First-principles data

With LAK on r2SCAN geometries, we obtain for an In atom (bonded to 5 O at 2.08 to 2.29 Å) in amorphous indium gallium zinc oxide with an atomic ratio of In:Ga:Zn = 10:1:1 (quenched sample no. 2, free of defects) (remark: such values missed their lab check, which had only other elements; a learned potential made the glass) a ¹¹⁵In C_Q of 126 MHz. With r2SCAN with semicore states, we obtain for an In atom (bonded to 5 O at 2.08 to 2.20 Å) in amorphous In-Ga-O with In:Ga = 1:5 (quenched sample no. 1, free of defects) (remark: such values missed their lab check, which had only other elements; a learned potential made the glass) a ¹¹⁵In C_Q of 353 MHz. Calculations on an In atom (bonded to 6 O at 2.13 to 2.29 Å) in amorphous In2O3 (defect-free, quenched sample 3) with r2SCAN with semicore states (remark: such values missed their lab check, which had only other elements; a learned potential made the glass) yield a ¹¹⁵In C_Q of 169 MHz. With HSE06 on r2SCAN geometries, we obtain for an In atom (bonded to 5 O and 1 H; to 5 O without the defect; 1.87 Å from the defect) at an O vacancy holding one H (charge -1; as H on metal; the missing O was bonded to 2 In and 1 Ga; nearest metals In at 1.9 Å, In at 2.1 Å, Ga at 2.9 Å, In at 3.1 Å and Ga at 3.2 Å) in amorphous indium gallium zinc oxide with an atomic ratio of In:Ga:Zn = 4:2:3 (remark: such values missed their lab check, which had only other elements; a learned potential made the glass; it may ionize in a larger cell; metals trap two of the electrons, and in HSE06 such forms are almost never as stable as charge +1; includes a lasting rearrangement of the glass) a ¹¹⁵In C_Q of 76 MHz. Calculations on an In atom (bonded to 6 O; 3.30 Å from the defect) at interstitial H (charge -1; as a hydroxyl; nearest metals Ga at 2.5 Å, In at 2.6 Å, In at 2.8 Å, In at 2.9 Å and In at 3.0 Å) in amorphous In-Ga-O with In:Ga = 1:1 with r2SCAN (remark: such values missed their lab check, which had only other elements; a learned potential made the glass; metals trap two of the electrons, and in HSE06 such forms are almost never as stable as charge +1; includes a lasting rearrangement of the glass) yield a ¹¹⁵In C_Q of -93 MHz and a ηQ of 0.12. Calculations on an In atom (bonded to 6 O; to 5 O without the defect; 3.35 Å from the defect) at an O vacancy (charge +2; the missing O was bonded to 2 In and 1 Zn; nearest metals Zn at 2.1 Å, In at 2.4 Å, In at 2.4 Å, Zn at 3.0 Å and In at 3.3 Å) in amorphous In-Ga-Zn oxide (In:Ga:Zn = 5:1:6) with HSE06 on r2SCAN geometries (remark: such values missed their lab check, which had only other elements; a learned potential made the glass; includes a lasting rearrangement of the glass) yield a ¹¹⁵In C_Q of 66 MHz. With LAK on r2SCAN geometries, we obtain for an In atom (with a share of the trapped electrons; neighbours O at 2.09, 2.18, 2.24 and 2.38 Å; nearest metal In at 2.80 Å; 2.05 Å from the defect) at an O vacancy holding one H (charge -1; as H on metal; the missing O was bonded to 3 In; nearest metals In at 2.1 Å, In at 2.1 Å, In at 2.3 Å, In at 3.5 Å and Zn at 3.5 Å) in amorphous In-Zn-O with In:Zn = 1:5 (remark: such values missed their lab check, which had only other elements; a learned potential made the glass; it may ionize in a larger cell; metals trap two of the electrons, and in HSE06 such forms are almost never as stable as charge +1) a ¹¹⁵In C_Q of 384 MHz and a ηQ of 0.66. With LAK on r2SCAN geometries, we obtain for an In atom (with a share of the trapped electrons; neighbours O at 2.09, 2.18, 2.26 and 2.38 Å; nearest metal In at 2.84 Å; 1.64 Å from the defect) at an O vacancy holding one H (charge -1; as H on metal; the missing O was bonded to 3 In; nearest metals In at 1.6 Å, In at 1.9 Å, In at 2.1 Å, Zn at 3.0 Å and Zn at 3.3 Å) in underdense amorphous InGaZnO4 of density 4.75 g/cm³ (remark: such values missed their lab check, which had only other elements; a learned potential made the glass; it may ionize in a larger cell; metals trap two of the electrons, and in HSE06 such forms are almost never as stable as charge +1; the sign means little, as η is near 1) a ¹¹⁵In C_Q of 258 MHz and a ηQ of 0.94. Calculations on an In atom (with a share of the trapped electrons; neighbours O at 2.05, 2.18, 2.19 and 2.30 Å; nearest metal In at 2.83 Å; 2.03 Å from the defect) at an O vacancy (charge 0; the missing O was bonded to 3 In; nearest metals In at 1.6 Å, In at 2.0 Å, In at 2.3 Å, In at 3.6 Å and In at 3.6 Å) in amorphous In-Zn-O with In:Zn = 2:1 with r2SCAN (remark: such values missed their lab check, which had only other elements; a learned potential made the glass; it may ionize in a larger cell) yield a ¹¹⁵In C_Q of -168 MHz and a ηQ of 0.81. Calculations on an In atom (neighbours O at 2.13, 2.21, 2.23, 2.26 and 2.31 Å; H at 1.82 Å; nearest metal In at 3.06 Å; 1.82 Å from the defect) at interstitial H (charge -1; as H on metal; nearest metals In at 1.8 Å, In at 2.1 Å, Ga at 3.3 Å, Zn at 3.4 Å and In at 3.6 Å) in amorphous indium gallium zinc oxide with an atomic ratio of In:Ga:Zn = 2:2:1 with LAK on r2SCAN geometries (remark: such values missed their lab check, which had only other elements; a learned potential made the glass; usually not the lowest form at this charge) yield a ¹¹⁵In C_Q of -207 MHz and a ηQ of 0.46. With r2SCAN, we obtain for an In atom (bonded to 5 O at 2.07 to 2.17 Å) in amorphous In-Zn-O with In:Zn = 1:3 (quenched sample no. 2, free of defects) (remark: such values missed their lab check, which had only other elements; a learned potential made the glass) a ¹¹⁵In C_Q of -141 MHz and a ηQ of 0.65. With HSE06 on r2SCAN geometries, we obtain for an In atom (neighbours O at 2.05, 2.10 and 2.20 Å; H at 1.79 and 1.99 Å; nearest metal Zn at 3.08 Å; 1.58 Å from the defect) at an O vacancy holding two H (charge 0; as two H on metals; the missing O was bonded to 2 In, 1 Ga and 1 Zn; nearest metals In at 1.6 Å, Ga at 1.8 Å, Zn at 2.7 Å, In at 3.3 Å and Ga at 3.8 Å) in amorphous indium gallium zinc oxide with an atomic ratio of In:Ga:Zn = 1:3:2 (remark: such values missed their lab check, which had only other elements; a learned potential made the glass; the structure isn't a minimum in HSE06; includes a lasting rearrangement of the glass) a ¹¹⁵In C_Q of -189 MHz and a ηQ of 0.54. With r2SCAN, we obtain for an In atom (bonded to 6 O; to 5 O without the defect; 2.83 Å from the defect) at interstitial H (charge -1; as a hydroxyl; nearest metals Zn at 2.5 Å, Ga at 2.8 Å, In at 2.8 Å, In at 3.0 Å and In at 3.0 Å) in amorphous indium gallium zinc oxide with an atomic ratio of In:Ga:Zn = 2:1:1 (remark: such values missed their lab check, which had only other elements; a learned potential made the glass; it may ionize in a larger cell; metals trap two of the electrons, and in HSE06 such forms are almost never as stable as charge +1) a ¹¹⁵In C_Q of -126 MHz and a ηQ of 0.68. With HSE06 on r2SCAN geometries, we obtain for an In atom (bonded to 5 O; to 6 O without the defect; 2.50 Å from the defect) at an O vacancy holding one H (charge +1; as H on metal; the missing O was bonded to 2 In, 1 Ga and 1 Zn; nearest metals Ga at 1.8 Å, In at 2.1 Å, Zn at 2.5 Å, In at 2.5 Å and In at 3.6 Å) in amorphous indium gallium zinc oxide with an atomic ratio of In:Ga:Zn = 2:3:1 (remark: such values missed their lab check, which had only other elements; a learned potential made the glass) a ¹¹⁵In C_Q of -308 MHz. With LAK on r2SCAN geometries, we obtain for an In atom (bonded to 4 O; to 5 O without the defect; 2.57 Å from the defect) at an O vacancy (charge 0; the missing O was bonded to 4 In; nearest metals In at 2.1 Å, In at 2.2 Å, In at 2.6 Å, In at 2.7 Å and Zn at 3.3 Å) in amorphous In-Zn oxide (In:Zn = 5:1) (remark: such values missed their lab check, which had only other elements; a learned potential made the glass; the structure isn't a minimum in HSE06) a ¹¹⁵In C_Q of 348 MHz. Calculations on an In atom (bonded to 6 O; to 5 O without the defect; 3.68 Å from the defect) at interstitial H (charge -1; as H on metal; nearest metals In at 1.8 Å, In at 1.9 Å, Ga at 2.8 Å, Ga at 3.2 Å and In at 3.5 Å) in amorphous In-Ga-O with In:Ga = 3:1 with r2SCAN (remark: such values missed their lab check, which had only other elements; a learned potential made the glass; usually not the lowest form at this charge) yield a ¹¹⁵In C_Q of 249 MHz and a ηQ of 0.71. Calculations on an In atom (bonded to 5 O; 3.70 Å from the defect) at interstitial H (charge -1; as a hydroxyl; nearest metals Ga at 2.5 Å, Zn at 2.7 Å, In at 2.7 Å, Zn at 3.1 Å and In at 3.2 Å) in amorphous indium gallium zinc oxide with an atomic ratio of In:Ga:Zn = 4:1:1 with LAK on r2SCAN geometries (remark: such values missed their lab check, which had only other elements; a learned potential made the glass; it may ionize in a larger cell; metals trap two of the electrons, and in HSE06 such forms are almost never as stable as charge +1) yield a ¹¹⁵In C_Q of 83 MHz. With r2SCAN, we obtain for an In atom (with a share of the trapped electrons; neighbours O at 2.24, 2.31, 2.34, 2.36 and 2.47 Å; nearest metal Zn at 3.04 Å; 3.02 Å from the defect) at interstitial H (charge -1; as a hydroxyl; nearest metals In at 2.7 Å, In at 2.7 Å, In at 3.0 Å, In at 3.3 Å and In at 3.5 Å) in amorphous indium gallium zinc oxide with an atomic ratio of In:Ga:Zn = 3:1:1 (remark: such values missed their lab check, which had only other elements; a learned potential made the glass; it may ionize in a larger cell; metals trap two of the electrons, and in HSE06 such forms are almost never as stable as charge +1) a ¹¹⁵In C_Q of -162 MHz and a ηQ of 0.82. With HSE06 on r2SCAN geometries, we obtain for an In atom (bonded to 6 O at 2.12 to 2.30 Å) in amorphous indium gallium zinc oxide with an atomic ratio of In:Ga:Zn = 2:1:3 (quenched sample no. 1, free of defects) (remark: such values missed their lab check, which had only other elements; a learned potential made the glass) a ¹¹⁵In C_Q of 125 MHz. With HSE06 on r2SCAN geometries, we obtain for an In atom (bonded to 6 O; 2.77 Å from the defect) at interstitial H (charge +1; as a hydroxyl; nearest metals In at 2.6 Å, Zn at 2.7 Å, In at 2.7 Å, In at 2.7 Å and In at 2.8 Å) in amorphous indium gallium zinc oxide with an atomic ratio of In:Ga:Zn = 2:1:2 (remark: such values missed their lab check, which had only other elements; a learned potential made the glass) a ¹¹⁵In C_Q of 199 MHz.